First-principles data

formula; system; method; remark; result
H_O (one H on an O site) in amorphous In-Ga-Zn oxide with In:Ga:Zn = 10:1:1; site with 3 In neighbours, averaged over 5 sites; HSE06; "a learned potential made the glass; not checked against measurements; leaves out levels buried in the valence band; some of its traps are shallow in r2SCAN, and may ionise in a larger cell"; filled Kohn-Sham defect level relative to the conduction band minimum (charge -1) -0.42 eV
H at an interstitial site in amorphous In-Ga-Zn oxide (In:Ga:Zn = 1:1:4 at. ratio); avg. over sites; DD-PBE0; "a learned potential made the glass; not checked against measurements; leaves out levels buried in the valence band, so may be too shallow; some of its traps are shallow in r2SCAN, and may ionise in a larger cell"; filled Kohn-Sham defect level relative to the conduction band minimum (charge -1, as a hydroxyl beside two trapped electrons) -1.67 eV
oxygen vacancy point defect in non-crystalline InGaZnO4; averaged over 6 sites with 2 Ga and 1 Zn around the O site; HSE06; "a learned potential made the glass; probably too shallow; leaves out levels buried in the valence band; some of its traps are shallow in r2SCAN, and may ionise in a larger cell"; filled Kohn-Sham defect level relative to the conduction band minimum (charge 0) -1.31 eV
oxygen vacancy in amorphous In–Ga–Zn–O (In:Ga:Zn = 2:1:2); avg. over sites; HSE06 (relaxed in HSE06); "a learned potential made the glass; probably too shallow; leaves out levels buried in the valence band, so may be too shallow; some of its traps are shallow in r2SCAN, and may ionise in a larger cell"; filled Kohn-Sham defect level relative to the conduction band minimum (charge 0) -1.26 eV